Simulation summary

- 3C-SiC (#216): DFT (LDA) (remark: doubtful: it includes the strain energy of another functional's geometry) energy relative to the P63mc (form 1) phase 1.23 meV atom⁻¹